DFT results

| Formula | Theory | Remark | Adatom hop rate per path along the easy diffusion direction at 25 °C [s⁻¹] | Adatom hop rate per path along the easy diffusion direction at 100 °C [s⁻¹] | Adatom hop rate per path along the easy diffusion direction at 250 °C [s⁻¹] | Adatom hop rate per path along the easy diffusion direction at 400 °C [s⁻¹] |
|---|---|---|---|---|---|---|
| lone Mo adatom on 3% biaxially compressed W(110) | transition-state theory on r2SCAN+rVV10 | not checked against measurements | 0.090 | 44 | 50000 | 2.5e+06 |